First-principles data

| compound | case | method | remark | log10 of the first-order rate constant for reaction of the adsorbed species, in s⁻¹, at 250 °C |
|---|---|---|---|---|
| amorphous SiO2 with a methylated surface, used as a model of SiOCH, having 2.8 Si-CH3 and 1.4 OH per square nanometer | reaction O-H* + Ru(tmm)(CO)3 → O-Ru(CO)3(tmm·H)* (Ru(tmm)(CO)3 = tricarbonyl(trimethylenemethane)ruthenium) at a full inhibitor layer of (dimethylamino)dimethyl(3,3,3-trifluoropropyl)silane (bound by SiMe2(C2H4CF3)(NMe2) + H* → SiC5H10F3* + C2H7N; 0.7 per nm²), at a gas pressure of 10 Pa, in a 1.45 nm² simulation cell | transition-state theory on HSE06-D3(BJ)//r2SCAN+rVV10 | not checked against measurements; an unconfirmed saddle; one patch of a glass that a learned potential made; the slab may have a lower form; with estimated vibrations | -8.3 |